{"formula": "RuPt2Al4", "sg": "R-3m, #166", "xc": "DFT (PBEsol)", "elastic stiffness coefficient c33 [GPa]": 299.5, "elastic stiffness coefficient c44 [GPa]": 82.28, "polycrystalline Poisson's ratio ν (Hill average)": 0.284, "polycrystalline longitudinal sound velocity [km/s]": 5.596, "polycrystalline transverse sound velocity [km/s]": 3.075, "Debye temperature from elastic constants [K]": 413.8}
{"formula": "Y2Ag5PtP2", "sg": "Fmm2", "xc": "DFT (PBEsol)", "bulk elastic modulus [GPa]": 105}
{"formula": "CrRh2Pt", "sg": "C2/m, #12", "xc": "DFT (PBEsol)", "DOS within ~0.4 eV of E_F [states/eV per atom]": 1.027, "spin polarization around the Fermi energy [%]": 43.61, "largest single-site spin moment (m_max) [μB]": 2.061}
{"formula": "ordered Zr0.5Ti0.5GeSb", "sg": "P4mm, #99", "xc": "DFT (PBEsol)", "lowest zone-center optical phonon frequency (negative if imaginary) [cm⁻¹]": 100.4, "phonon-induced electrical resistivity parallel to the basal plane at 300 K [μΩ·cm]": 16.69, "300 K lattice-scattering resistivity along c [μΩ·cm]": 65.58, "electron-phonon mass enhancement parameter λ": 0.300, "mean free path l_e of conduction electrons at 300 K [nm]": 8.952}
{"formula": "LiIrBi2O6", "sg": "R3, #146", "xc": "r²SCAN+rVV10", "DOS within ~0.4 eV of E_F [states/eV per atom]": 0.452}
{"formula": "SrYAgSSe2", "sg": "Cmcm, #63", "xc": "DFT (PBEsol)", "polycrystalline transverse sound velocity [km/s]": 2.327, "Debye temperature from elastic constants [K]": 269.1}
{"formula": "MgO", "sg": "P3m1, #156", "xc": "PET-MAD-S 1.6 (machine-learned potential)", "direction-averaged lattice contribution to the thermal conductivity at 300 K [W/m-K]": 66.78, "phonon thermal conductivity κ_ph in the plane normal to c at 300 K [W/m-K]": 73.86, "c-axis κ_lat at 300 K [W/m-K]": 52.62, "isotropic average of the lattice thermal conductivity tensor at 300 K in the absence of isotopic disorder [W/m-K]": 73.56, "observed": "MgO (Fm-3m): thermal conductivity = 38 W/(m K) (ceramic, 298 K), thermal conductivity = 37 W/(m K) (ceramic, 300 K), thermal conductivity = 40 W/(m K) (ceramic, 293 K, dense)"}
{"formula": "ZrTi5N6", "sg": "P-3m1, #164", "xc": "DFT (PBEsol)", "bulk elastic modulus [GPa]": 292}
{"formula": "GaAlN2", "sg": "R-3m", "case": "+2.4% uniaxial strain along [11-20], other dimensions held", "xc": "HSE03", "calculated direct gap E_g,dir [eV]": 3.719}
{"formula": "Sn3Ge11", "sg": "R3m, #160", "xc": "AM05", "DOS within ~0.4 eV of E_F [states/eV per atom]": 0.064}
{"formula": "Ca3Al2GaSi2TaO14", "sg": "C2", "xc": "DFT (PBEsol)", "CBM effective mass [m0]": 0.97}
{"formula": "Ba2AlNbO6", "sg": "Fm-3m, #225", "case": "same cell size and shape as Ba2AlBiO6", "xc": "SevenNet-0 (machine-learned potential)", "lowest zone-center optical phonon frequency (negative if imaginary) [cm⁻¹]": -47.63}
{"formula": "Mg2CdZnTe4", "sg": "Cm", "case": "-0.75% uniaxial strain along [010]", "xc": "DFT (PBEsol)", "low-frequency dielectric constant": 9.5}
{"formula": "Pb3Ga2O6", "sg": "I4/mmm, #139", "xc": "evGW0@r²SCAN", "calculated direct gap E_g,dir [eV]": 2.208}
{"formula": "B2NP", "sg": "P-4m2", "case": "-2% uniaxial strain along [001]", "xc": "TASK", "calculated direct gap E_g,dir [eV]": 0.667}
{"formula": "CsBaBr3", "sg": "Pnma, #62", "xc": "DFT (PBEsol)", "calculated band gap E_g [eV]": 4.37}
{"formula": "Al3As2Sb", "sg": "P63mc, #186", "xc": "DFT (PBEsol)", "elastic stiffness coefficient c13 [GPa]": 32.59, "elastic stiffness coefficient c33 [GPa]": 133.3, "elastic stiffness coefficient c44 [GPa]": 27.13, "polycrystalline Poisson's ratio ν (Hill average)": 0.276, "estimated Vickers hardness (empirical correlation) [GPa]": 5.105, "polycrystalline longitudinal sound velocity [km/s]": 5.274}
{"formula": "ReMo2Mn", "sg": "F-43m, #216", "xc": "MACE-MPA-0 (machine-learned potential)", "remark": "not the ground state", "shear modulus (VRH average) [GPa]": 108.4, "E_VRH [GPa]": 283.5, "elastic stiffness coefficient c11 [GPa]": 362.4, "elastic stiffness coefficient c12 [GPa]": 187.1, "elastic stiffness coefficient c44 [GPa]": 125.0, "polycrystalline Poisson's ratio ν (Hill average)": 0.307}
{"formula": "CsGaC2S6", "sg": "R-3, #148", "xc": "r2SCAN meta-GGA", "direction-averaged hole mass m_h (harmonic mean) [m0]": 1.388}
{"formula": "VNiGa2", "sg": "P4/mmm, #123", "xc": "DFT (PBEsol)", "DOS within ~0.2 eV of E_F [states/eV per atom]": 0.535, "average band velocity magnitude at E_F [10⁵ m/s]": 3.445, "shear modulus (VRH average) [GPa]": 63.62, "E_VRH [GPa]": 169.8, "elastic stiffness coefficient c11 [GPa]": 267.2, "elastic stiffness coefficient c12 [GPa]": 88.00}
{"formula": "ordered Sn0.6Si0.3Ge0.1", "sg": "R3m, #160", "case": "under 4.5 GPa pressure", "xc": "r2SCAN meta-GGA", "remark": "without LO-TO splitting", "highest Γ-point phonon frequency [cm⁻¹]": 391}
{"formula": "CsRbKIrBr6", "sg": "F-43m, #216", "xc": "rev-vdW-DF2", "bulk elastic modulus [GPa]": 19}
{"formula": "NiAu7", "sg": "Fm-3m, #225", "xc": "DFT (PBEsol)", "lowest zone-center optical phonon frequency (negative if imaginary) [cm⁻¹]": 40.10, "electron-phonon mass enhancement parameter λ": 0.165, "mean free path l_e of conduction electrons at 300 K [nm]": 24.84}
{"formula": "Al2Ga2NAs3", "sg": "Cm", "xc": "GFN1-xTB (tight binding)", "lowest zone-center optical phonon frequency (negative if imaginary) [cm⁻¹]": 35.50}
{"formula": "CaIrSn", "sg": "P4/nmm, #129", "case": "under biaxial strain of +3% in the (001) plane, other dimensions fixed", "xc": "HSE06 hybrid DFT", "remark": "without LO-TO splitting", "highest Γ-point phonon frequency [cm⁻¹]": 199}
{"formula": "ordered Sn0.2Ge0.8Se0.8Te0.2", "sg": "R3m, #160", "xc": "DFT-LDA", "remark": "doubtful: it includes the strain energy of another functional's geometry", "formation enthalpy [eV per atom]": -0.20}
{"formula": "Rb4HgSb2", "sg": "R-3m, #166", "xc": "PET-OMAD-S+D3(BJ) (machine-learned potential)", "bulk elastic modulus [GPa]": 15}
{"formula": "Cu4MnSe4", "sg": "I-42m", "xc": "PBEsol+SOC", "calculated band gap E_g [eV]": 0.00}
{"formula": "Ga3AlP2Sb2", "sg": "Cmm2", "case": "+1.5% uniaxial strain along [001]", "xc": "B3LYP", "calculated direct gap E_g,dir [eV]": 1.111, "total energy per atom referenced to zero strain [meV/atom]": 1.457, "longitudinal stress in uniaxial tension (+) or compression (−) [GPa]": 1.226}
{"formula": "SrCa2Si", "sg": "P4/mmm, #123", "xc": "PET-OMat-S (machine-learned potential)", "remark": "without LO-TO splitting", "highest Γ-point phonon frequency [cm⁻¹]": 194}
{"formula": "SrMn2Sn2", "sg": "I4/mmm, #139", "xc": "PBEsol+DMFT", "long-time d-shell moment in the paramagnet (maximum over sites) [μB]": 3.466, "highest instantaneous on-site magnetic moment of the d electrons [μB]": 3.613}
{"formula": "B3AlN3As", "sg": "Amm2, #38", "case": "under 1.5 GPa pressure", "xc": "HSE06 hybrid DFT", "calculated band gap E_g [eV]": 0.00}